DFT results

At the rev-vdW-DF2 level, Ir(CH2CHCH2)3 on the Al/Ir-terminated (110) surface of IrAl shows a d_min(C–Ir), adsorbate C to surface Ir of 2.16 Å, a longest Ir-C bond length in the adsorbate of 2.44 Å, a max. C-C bond length (adsorbate) of 1.48 Å, an adsorbate Ir–H bond length of 1.97 Å and an adsorbate C–H bond length of 1.20 Å.
According to rev-vdW-DF2, CCHCHCCCO adsorbed on Ir(211) has a d_min(C–Ir), adsorbate C to surface Ir of 1.98 Å, a max. C-C bond length (adsorbate) of 1.47 Å, a longest C-H bond length in the adsorbate of 1.10 Å and an adsorbate C–O bond length of 1.19 Å.